First-principles data

formula	symmetry	theory	mean distance from the Ge site to its 4 nearest neighbours [Å]
Ge	C2/m	r²SCAN	2.462